DFT results

- the aqueous cleavage of the Si-O bond of SiF3-OSiF3 (a cluster model of SiO2) by HF2⁻, 3 further explicit waters, etchant at 1 mol/L, associative path: ωB97M-V/C-PCM//B3LYP-D4 (remark: this method missed its lab check) Gibbs energy of the reactant complex relative to the separated reactants (25 °C) 17.0 kJ/mol, Gibbs energy of the first intermediate relative to the separated reactants (adduct, 25 °C) -21.6 kJ/mol, Gibbs energy of the second transition state relative to the separated reactants (Si-F forms and 4 H transfers, 25 °C) 2.6 kJ/mol, Gibbs energy of the second intermediate relative to the separated reactants (adduct, 25 °C) -47.0 kJ/mol, Gibbs energy of the third transition state relative to the separated reactants (Si-O breaks, 25 °C) -26.4 kJ/mol, Gibbs energy of the third intermediate relative to the separated reactants (adduct, 25 °C) -38.1 kJ/mol
- the aqueous cleavage of the Si-N bond of Si(NHSiH3)F2-NHSiH3 (a cluster model of silicon nitride) by acid hydrolysis with H3O⁺, 3 further explicit waters, etchant at 1 mol/L, associative path: PBE0-D3(BJ)/SMD//B3LYP-D4 (remark: this method missed its lab check) Gibbs energy of the reactant complex relative to the separated reactants (25 °C) 34.0 kJ/mol, Gibbs energy of the first transition state relative to the separated reactants (Si-O forms, 25 °C) 58.6 kJ/mol, Gibbs energy of the first intermediate relative to the separated reactants (adduct, 25 °C) 25.2 kJ/mol, Gibbs energy of the second intermediate relative to the separated reactants (adduct, 25 °C) 26.1 kJ/mol, Gibbs energy of the third transition state relative to the separated reactants (Si-N breaks, 25 °C) 33.5 kJ/mol, Gibbs energy of the product complex relative to the separated reactants (25 °C) -37.9 kJ/mol
- the aqueous cleavage of the Si-H bond of Si(SiH3)(OH)2-H (a cluster model of silicon) by HF2⁻, 3 further explicit waters, etchant at 1 mol/L, associative path: PBE0-D3(BJ)/SMD//B3LYP-D4 (remark: this method missed its lab check) Gibbs energy of the reactant complex relative to the separated reactants (25 °C) 4.2 kJ/mol, Gibbs energy of the first transition state relative to the separated reactants (Si-F forms, 25 °C) 50.0 kJ/mol, Gibbs energy of the intermediate relative to the separated reactants (adduct, 25 °C) 29.3 kJ/mol, Gibbs energy of the second transition state relative to the separated reactants (Si-H breaks and H transfer, 25 °C) 42.9 kJ/mol, Gibbs energy of the product complex relative to the separated reactants (25 °C) -79.1 kJ/mol
- Si–Si bond scission in SiH2(OH)-Si(GeH3)3 (SiGe cluster model) by aqueous F⁻, 3 further explicit waters, etchant at 1 mol/L, associative path: ωB97M-V/SMD//B3LYP-D4 (remark: this method missed its lab check) Gibbs energy of the reactant complex relative to the separated reactants (25 °C) 27.8 kJ/mol, Gibbs energy of the first transition state relative to the separated reactants (Si-F forms, 25 °C) 38.6 kJ/mol, Gibbs energy of the first intermediate relative to the separated reactants (adduct, 25 °C) 28.6 kJ/mol, Gibbs energy of the second intermediate relative to the separated reactants (with the bond broken and a new group on the center, 25 °C) 14.3 kJ/mol, Gibbs energy of the third transition state relative to the separated reactants (H transfer, 25 °C) 29.5 kJ/mol, Gibbs energy of the product complex relative to the separated reactants (25 °C) -51.5 kJ/mol
- aqueous cleavage of the Si-C bond of Si(OH)3-CH2Cl (a cluster model of a low-k film, as made or after a plasma) by acid hydrolysis with H3O⁺, 3 further explicit waters, etchant at 1 mol/L, direct path with no adduct: PBE0-D3(BJ)/SMD//B3LYP-D4 (remark: this method missed its lab check; probably too high, as the hydronium must stay beside the bond) Gibbs energy of the reactant complex relative to the separated reactants (25 °C) 22.1 kJ/mol, Gibbs energy of the transition state relative to the separated reactants (Si-O forms, Si-C breaks and 2 H transfers, 25 °C) 194.3 kJ/mol, Gibbs energy of the product complex relative to the separated reactants (25 °C) -50.2 kJ/mol
- the aqueous cleavage of the B-O bond of B(OH)2-OB(OH)2 (a cluster model of B2O3) by HF with H3O⁺, 3 further explicit waters, etchant at 1 mol/L, its parts already together, associative path: ωB97M-V/C-PCM//B3LYP-D4 (remark: this method missed its lab check) Gibbs energy of the reactant complex relative to the separated reactants (25 °C) 40.5 kJ/mol, Gibbs energy of the first transition state relative to the separated reactants (B-F forms and 3 H transfers, 25 °C) 54.9 kJ/mol, Gibbs energy of the first intermediate relative to the separated reactants (adduct, 25 °C) 16.7 kJ/mol, Gibbs energy of the second intermediate relative to the separated reactants (adduct, 25 °C) 30.5 kJ/mol, Gibbs energy of the third transition state relative to the separated reactants (B-O breaks, 25 °C) 31.7 kJ/mol, Gibbs energy of the product complex relative to the separated reactants (25 °C) 9.7 kJ/mol
- aqueous Si–N hydrolysis of the SiF3-NHSiH3 cluster model of SiN_x with water as the attacking species, 3 further explicit waters, in pure water, associative path: ωB97M-V/C-PCM//B3LYP-D4 (remark: this method missed its lab check) Gibbs energy of the reactant complex relative to the separated reactants (25 °C) 21.9 kJ/mol, Gibbs energy of the first transition state relative to the separated reactants (Si-O forms, 25 °C) 31.2 kJ/mol, Gibbs energy of the first intermediate relative to the separated reactants (adduct, 25 °C) 10.9 kJ/mol, Gibbs energy of the second intermediate relative to the separated reactants (adduct, 25 °C) 25.1 kJ/mol, Gibbs energy of the third transition state relative to the separated reactants (H transfer, 25 °C) 23.1 kJ/mol, Gibbs energy of the third intermediate relative to the separated reactants (adduct, 25 °C) -15.3 kJ/mol
- the aqueous cleavage of the Si-Si bond of Si(SiH3)(OH)2-SiH3 (a cluster model of silicon) by HF with acetic acid, 3 further explicit waters, etchant at 1 mol/L, its parts already together, associative path: r²SCAN-D4/SMD//B3LYP-D4 (remark: this method missed its lab check) Gibbs energy of the reactant complex relative to the separated reactants (25 °C) 9.4 kJ/mol, Gibbs energy of the first transition state relative to the separated reactants (Si-F forms, 25 °C) 37.6 kJ/mol, Gibbs energy of the intermediate relative to the separated reactants (adduct, 25 °C) 29.7 kJ/mol, Gibbs energy of the second transition state relative to the separated reactants (Si-Si breaks and 2 H transfers, 25 °C) 61.8 kJ/mol, Gibbs energy of the product complex relative to the separated reactants (25 °C) -114.4 kJ/mol
- Ge-H bond cleavage in Ge(SiH3)3-H (SiGe cluster model) by aqueous HF, 3 further explicit waters, etchant at 1 mol/L, direct path with no adduct: ωB97M-V/C-PCM//B3LYP-D4 (remark: this method missed its lab check) Gibbs energy of the reactant complex relative to the separated reactants (25 °C) 37.3 kJ/mol, Gibbs energy of the transition state relative to the separated reactants (Ge-F forms, Ge-H breaks and H transfer, 25 °C) 166.5 kJ/mol, Gibbs energy of the product complex relative to the separated reactants (25 °C) 25.9 kJ/mol
- aqueous oxidation of the Si-Si bond of Si(GeH3)(SiH3)(OH)-SiH3 (a cluster model of SiGe) by HO2⁻, 3 further explicit waters, etchant at 1 mol/L, multistep oxidation: ωB97M-V/SMD//B3LYP-D4 (remark: this method missed its lab check) Gibbs energy of the reactant complex relative to the separated reactants (25 °C) -15.7 kJ/mol, Gibbs energy of the first transition state relative to the separated reactants (Si-O forms, 25 °C) 17.2 kJ/mol, Gibbs energy of the intermediate relative to the separated reactants (adduct, 25 °C) -4.9 kJ/mol, Gibbs energy of the second transition state relative to the separated reactants (Si-O forms, Si-Si breaks, O-O breaks and H transfer, 25 °C) 14.4 kJ/mol, Gibbs energy of the product complex relative to the separated reactants (25 °C) -535.1 kJ/mol
- reaction Si(OH)F2-SiH3 + HF (Si-Si cleavage, aqueous, Si cluster model), 3 further explicit waters, etchant at 1 mol/L, associative path: r²SCAN-D4/SMD//B3LYP-D4 (remark: this method missed its lab check) Gibbs energy of the reactant complex relative to the separated reactants (25 °C) 16.1 kJ/mol, Gibbs energy of the first transition state relative to the separated reactants (Si-F forms and 2 H transfers, 25 °C) 27.6 kJ/mol, Gibbs energy of the first intermediate relative to the separated reactants (adduct, 25 °C) 11.3 kJ/mol, Gibbs energy of the second transition state relative to the separated reactants (Si-Si breaks, 25 °C) 87.9 kJ/mol, Gibbs energy of the second intermediate relative to the separated reactants (with the bond broken and a new group on the center, 25 °C) 61.3 kJ/mol, Gibbs energy of the third transition state relative to the separated reactants (3 H transfers, 25 °C) 60.0 kJ/mol
- AcOOH oxidation in aqueous medium of the Ge–Si bond in a cluster mimicking SiGe beneath a native oxide film (Ge(OSiH3)3-SiH3), 3 further explicit waters, etchant at 1 mol/L, multistep oxidation: LC-ωPBE-D3(BJ)/SMD//B3LYP-D4 (remark: this method missed its lab check) Gibbs energy of the reactant complex relative to the separated reactants (25 °C) 18.8 kJ/mol, Gibbs energy of the first intermediate relative to the separated reactants (with the bond whole, 25 °C) 37.3 kJ/mol, Gibbs energy of the second transition state relative to the separated reactants (Ge-Si breaks and H transfer, 25 °C) 41.5 kJ/mol, Gibbs energy of the second intermediate relative to the separated reactants (with the bond broken and nothing in its place, 25 °C) 18.7 kJ/mol, Gibbs energy of the third transition state relative to the separated reactants (2 Ge-O bonds form and O-O breaks, 25 °C) 89.9 kJ/mol, Gibbs energy of the product complex relative to the separated reactants (25 °C) -417.2 kJ/mol
- the aqueous cleavage of the Si-H bond of SiH(SiH3)2-H (a cluster model of silicon) by HF with HCl, 3 further explicit waters, etchant at 1 mol/L, its parts already together, direct path with no adduct: ωB97M-V/C-PCM//B3LYP-D4 (remark: this method missed its lab check) Gibbs energy of the reactant complex relative to the separated reactants (25 °C) 35.2 kJ/mol, Gibbs energy of the transition state relative to the separated reactants (Si-F forms, Si-H breaks and 3 H transfers, 25 °C) 104.6 kJ/mol, Gibbs energy of the product complex relative to the separated reactants (25 °C) -39.3 kJ/mol
- the aqueous cleavage of the Ge-O bond of Ge(OH)3-OGe(OH)3 (a cluster model of GeO2) by HF, 3 further explicit waters, etchant at 1 mol/L, associative path: LC-ωPBE-D3(BJ)/SMD//B3LYP-D4 (remark: this method missed its lab check) Gibbs energy of the reactant complex relative to the separated reactants (25 °C) 11.0 kJ/mol, Gibbs energy of the first transition state relative to the separated reactants (Ge-F forms, 25 °C) 35.5 kJ/mol, Gibbs energy of the first intermediate relative to the separated reactants (adduct, 25 °C) 24.9 kJ/mol, Gibbs energy of the second intermediate relative to the separated reactants (adduct, 25 °C) 13.1 kJ/mol, Gibbs energy of the third transition state relative to the separated reactants (Ge-O breaks, 25 °C) 27.7 kJ/mol, Gibbs energy of the product complex relative to the separated reactants (25 °C) 9.0 kJ/mol
- cleavage of the Zn–O bond in the Zn(OH)(H2O)2–OSn(OH)3 cluster (a model of In, Ga, Zn or Sn oxide, e.g. IGZO or ITO) by aqueous OH⁻, 3 further explicit waters, etchant at 1 mol/L, hydrolysis: ωB97M-V/SMD//B3LYP-D4 (remark: this method missed its lab check; includes the metal's uptake of water; the metal may hold too few waters; forms with a further bridge, which can be much lower, were left out) Gibbs energy of the reactant complex relative to the separated reactants (25 °C) -126.8 kJ/mol, Gibbs energy of the transition state relative to the separated reactants (Zn-O breaks, 25 °C) -67.1 kJ/mol, Gibbs energy of the product complex relative to the separated reactants (25 °C) -78.1 kJ/mol
- Si–Si bond scission in Si(GeH3)(SiH3)(OH)-SiH3 (SiGe cluster model) by aqueous F⁻, 3 further explicit waters, etchant at 1 mol/L, associative path: PBE0-D3(BJ)/SMD//B3LYP-D4 (remark: this method missed its lab check) Gibbs energy of the reactant complex relative to the separated reactants (25 °C) 15.7 kJ/mol, Gibbs energy of the first transition state relative to the separated reactants (Si-F forms, 25 °C) 53.5 kJ/mol, Gibbs energy of the first intermediate relative to the separated reactants (adduct, 25 °C) 30.2 kJ/mol, Gibbs energy of the second transition state relative to the separated reactants (Si-Si breaks, 25 °C) 73.5 kJ/mol, Gibbs energy of the second intermediate relative to the separated reactants (with the bond broken and a new group on the center, 25 °C) 60.8 kJ/mol, Gibbs energy of the product complex relative to the separated reactants (25 °C) -38.0 kJ/mol
- aqueous cleavage of the Si-Si bond of Si(AsH2)(SiH3)(OH)-SiH3 (a cluster model of silicon with arsenic) by HF2⁻, 3 further explicit waters, etchant at 1 mol/L, associative path: r²SCAN-D4/SMD//B3LYP-D4 (remark: this method missed its lab check) Gibbs energy of the reactant complex relative to the separated reactants (25 °C) 13.9 kJ/mol, Gibbs energy of the first transition state relative to the separated reactants (Si-F forms, 25 °C) 50.9 kJ/mol, Gibbs energy of the first intermediate relative to the separated reactants (adduct, 25 °C) 29.6 kJ/mol, Gibbs energy of the second transition state relative to the separated reactants (Si-Si breaks, 25 °C) 72.0 kJ/mol, Gibbs energy of the second intermediate relative to the separated reactants (with the bond broken and a new group on the center, 25 °C) 53.7 kJ/mol, Gibbs energy of the product complex relative to the separated reactants (25 °C) -84.9 kJ/mol
- InCl2(H2O)-AsH2 + Br2 reaction in water (In–As bond oxidation, cluster model of InAs), 3 further explicit waters, etchant at 1 mol/L, one-step oxidation: r²SCAN-D4/SMD//B3LYP-D4 (remark: this method missed its lab check; includes the metal's uptake of water; the metal may hold too few waters) Gibbs energy of the reactant complex relative to the separated reactants (25 °C) 7.8 kJ/mol, Gibbs energy of the product complex relative to the separated reactants (25 °C) -179.4 kJ/mol
- breaking of the Ge-O bond in a cluster model of GeO2, Ge(OH)2F-OGe(OH)3, on reaction with F⁻ in the aqueous phase, 3 further explicit waters, etchant at 1 mol/L, associative path: ωB97M-V/C-PCM//B3LYP-D4 (remark: this method missed its lab check) Gibbs energy of the reactant complex relative to the separated reactants (25 °C) -11.0 kJ/mol, Gibbs energy of the first transition state relative to the separated reactants (Ge-F forms, 25 °C) -7.9 kJ/mol, Gibbs energy of the first intermediate relative to the separated reactants (adduct, 25 °C) -40.8 kJ/mol, Gibbs energy of the second transition state relative to the separated reactants (Ge-O forms, 25 °C) -17.0 kJ/mol, Gibbs energy of the second intermediate relative to the separated reactants (adduct, 25 °C) -23.9 kJ/mol, Gibbs energy of the third transition state relative to the separated reactants (2 H transfers, 25 °C) 9.6 kJ/mol
- hydrolysis of the Ge–Sn bond in the GeSn cluster model GeH3-SnH3 by H2O in aqueous solution, 3 further explicit waters, in pure water, direct path with no adduct: ωB97M-V/C-PCM//B3LYP-D4 (remark: this method missed its lab check) Gibbs energy of the reactant complex relative to the separated reactants (25 °C) 34.9 kJ/mol, Gibbs energy of the intermediate relative to the separated reactants (with the bond broken and a new group on the center, 25 °C) 147.1 kJ/mol, Gibbs energy of the second transition state relative to the separated reactants (H transfer, 25 °C) 142.5 kJ/mol, Gibbs energy of the product complex relative to the separated reactants (25 °C) 58.8 kJ/mol
- Si–O bond cleavage by aqueous F⁻ in the low-k organosilicate cluster model Si(CH3)2(OH)-OSi(OH)3, 3 further explicit waters, etchant at 1 mol/L, direct path with no adduct: r²SCAN-D4/SMD//B3LYP-D4 (remark: this method missed its lab check) Gibbs energy of the reactant complex relative to the separated reactants (25 °C) -7.4 kJ/mol, Gibbs energy of the transition state relative to the separated reactants (Si-F forms and Si-O breaks, 25 °C) 98.0 kJ/mol, Gibbs energy of the product complex relative to the separated reactants (25 °C) 17.2 kJ/mol
- aqueous AlF2(H2O)-OAl(OH)2(H2O) + HF2⁻ reaction (Al–O cleavage, Al2O3 cluster model), 3 further explicit waters, etchant at 1 mol/L, a path on which the metal first binds the new group: ωB97M-V/C-PCM//B3LYP-D4 (remark: this method missed its lab check; includes the metal's uptake of water; the metal may hold too few waters; forms with a further bridge, which can be much lower, were left out) Gibbs energy of the reactant complex relative to the separated reactants (25 °C) -24.6 kJ/mol, Gibbs energy of the first transition state relative to the separated reactants (Al-F forms, 25 °C) -11.6 kJ/mol, Gibbs energy of the first intermediate relative to the separated reactants (with the bond whole and a new group other than water on the metal, 25 °C) -67.4 kJ/mol, Gibbs energy of the second transition state relative to the separated reactants (Al-F forms and H transfer, 25 °C) -45.7 kJ/mol, Gibbs energy of the second intermediate relative to the separated reactants (with the bond whole and a new group other than water on the metal, 25 °C) -80.9 kJ/mol, Gibbs energy of the third transition state relative to the separated reactants (Al-O breaks, 25 °C) -56.0 kJ/mol
- aqueous Si–N hydrolysis of the Si(NHSiH3)2(OH)-NHSiH3 cluster model of SiN_x with water as the attacking species, 3 further explicit waters, in pure water, direct path with no adduct: ωB97M-V/SMD//B3LYP-D4 (remark: this method missed its lab check) Gibbs energy of the reactant complex relative to the separated reactants (25 °C) 17.7 kJ/mol, Gibbs energy of the transition state relative to the separated reactants (Si-O forms, Si-N breaks and 3 H transfers, 25 °C) 100.0 kJ/mol, Gibbs energy of the product complex relative to the separated reactants (25 °C) -15.3 kJ/mol
- aqueous cleavage of the Si-N bond of Si(SiH3)(NH2)2-NHSiH3 (a cluster model of silicon-rich nitride) by OH⁻, 3 further explicit waters, etchant at 1 mol/L, associative path: LC-ωPBE-D3(BJ)/SMD//B3LYP-D4 (remark: this method missed its lab check) Gibbs energy of the reactant complex relative to the separated reactants (25 °C) 36.1 kJ/mol, Gibbs energy of the first transition state relative to the separated reactants (Si-O forms, 25 °C) 56.4 kJ/mol, Gibbs energy of the intermediate relative to the separated reactants (adduct, 25 °C) 29.8 kJ/mol, Gibbs energy of the second transition state relative to the separated reactants (Si-N breaks and H transfer, 25 °C) 52.9 kJ/mol, Gibbs energy of the product complex relative to the separated reactants (25 °C) -17.1 kJ/mol